Li3Cu2Zn3 in P4mm by PBE → electronic DOS in a window of about ±0.2 eV centered on the Fermi energy 0.306 states/eV per atom
La2Pd2Bi in P4/mbm by PBE+SOC → electronic DOS in a window of about ±0.2 eV centered on the Fermi energy 0.659 states/eV per atom
Mo1 Te4 Ti1 in P-6m2, hexagonal, +1.2% isotropic strain within the (0001) plane by LDA → electronic DOS in a window of about ±0.2 eV centered on the Fermi energy 0.355 states/eV per atom, total energy per atom referenced to zero strain 2.461 meV atom⁻¹, average of the two in-plane principal stresses (tension taken as positive) 1.369 GPa
Ge2 Pb1 Si1 in P3m1, trigonal by PBE (remark: doubtful: the k-mesh, or the interpolation on it, may be too coarse) → electronic DOS in a window of about ±0.2 eV centered on the Fermi energy 0.137 states/eV per atom
ordered PdNiGe0.5Si1.5 in Pm, monoclinic, -2.4% isotropic strain within the (010) plane by PBE → electronic DOS in a window of about ±0.2 eV centered on the Fermi energy 0.266 states/eV per atom, average of the two in-plane principal stresses (tension taken as positive) -2.789 GPa
hcp Cd in P63/mmc by LDA → electronic DOS in a window of about ±0.2 eV centered on the Fermi energy 0.210 states/eV per atom, average band velocity magnitude at EF 13.81 10⁵ m/s
As2 Mg4 P2 Pb1 in P4/mmm, tetragonal by PBEsol → electronic DOS in a window of about ±0.2 eV centered on the Fermi energy 0.626 states/eV per atom
Ag1 Au1 Hg6 in R-3m, rhombohedral by revPBE → electronic DOS in a window of about ±0.2 eV centered on the Fermi energy 0.320 states/eV per atom